ordered InCl$_{0.5}$Br$_{0.5}$, two-dimensional structure, under an in-plane biaxial strain of +2% / HSE06@PBE / calculated minimum vertical band gap: 3.127 eV
In$_{2}$CaAsP (P6$_{3}$mc, #186) / DFT (PBE) (remark: doubtful: the gap is so narrow that the bands may be crossed or inverted) / calculated minimum vertical band gap: 0.132 eV
ordered Zn$_{2}$Ge$_{0.5}$Si$_{0.5}$O$_{4}$ (I$\bar{4}$, #82) / HSE06@PBE / calculated minimum vertical band gap: 4.350 eV
PbBr$_{2}$ (Pnma, #62) / DFT (LDA) / calculated minimum vertical band gap: 2.328 eV